Computed values

With r2SCAN, we obtain for a Ga atom (bonded to 4 O; 2.68 Å from the defect) at interstitial H (charge +1; as a hydroxyl; nearest metals Zn at 2.4 Å, Zn at 2.5 Å, In at 2.7 Å, Ga at 2.7 Å and Zn at 2.8 Å) in a-InGaZnO4 cooled at a rate of 3 × 10¹² K/s (remark: not checked against measurements; a learned potential made the glass; includes a lasting rearrangement of the glass; without the cell's charged background, about 0.2 eV higher per unit of positive charge; with the core hole its sign may differ) a Ga 1s XPS binding energy shift (initial-state approximation) referenced to the mean of all Ga sites in the defect-free film of 0.28 eV and a Ga 1s binding energy shift in the initial-state approximation, relative to the same atom without the defect of -0.01 eV.